Task: estimate the r2SCAN+U result for CuCdO2 (space group P4/mmm).
Answer: density 7.52 g/cm³ and energy above competing phases 127 meV/atom

Q: What does r2SCAN meta-GGA give for Mo2Si (space group Fddd)?
A: The density is 8.44 g/cm³, the cohesive energy is 5.64 eV/atom and the states at Fermi level is 0.522 per eV per atom.

Q: What does r2SCAN meta-GGA give for Ra3GaN3 (space group P21/c)?
A: The density is 8.49 g/cm³, the energy above competing phases is 74 meV/atom and the cohesive energy is 3.52 eV/atom.

Task: estimate the r2SCAN meta-GGA result for GeWO5 (space group I-4, #82).
Answer: density 6.64 g/cm³, energy above competing phases 132 meV/atom and cohesive energy 5.69 eV/atom

Q: What does r2SCAN+rVV10 give for Bi2Sn2S5 (space group P-3m1, #164)?
A: The density is 5.94 g/cm³, the energy above competing phases is 58 meV/atom and the cohesive energy is 3.47 eV/atom.

Q: What does r2SCAN meta-GGA give for Zr2NbBeB5 (space group Amm2)?
A: The density is 6.09 g/cm³, the energy above competing phases is 33 meV/atom, the cohesive energy is 6.75 eV/atom and the states at Fermi level is 0.09 per eV per atom.

Task: estimate the HSE06 hybrid DFT result for Zr4Ni4Cu3In3Sn (space group R3m).
Answer: density 8.42 g/cm³ and energy above competing phases 37 meV/atom

Q: What does r2SCAN meta-GGA give for CuTaVO6 (space group P21/c, #14)?
A: The density is 6.71 g/cm³, the energy above competing phases is 44 meV/atom and the cohesive energy is 6.06 eV/atom.

Q: What does r2SCAN meta-GGA give for Th2NiB10 (space group Pbam)?
A: The density is 7.94 g/cm³, the energy above competing phases is -55 meV/atom, the cohesive energy is 6.65 eV/atom and the states at Fermi level is 0.27 per eV per atom.

Q: What does r2SCAN meta-GGA give for Nb4RuGe3 (space group I4/mcm)?
A: The density is 8.91 g/cm³, the energy above competing phases is 67 meV/atom, the cohesive energy is 5.91 eV/atom and the states at Fermi level is 0.62 per eV per atom.

Task: estimate the r2SCAN meta-GGA result for CuGaTeSe (space group Pmm2, #25).
Answer: density 5.76 g/cm³, energy above competing phases 34 meV/atom and cohesive energy 3.31 eV/atom

Task: estimate the rev-vdW-DF2 result for B25C6N25 (space group Pm, #6).
Answer: density 2.31 g/cm³ and energy above competing phases 55 meV/atom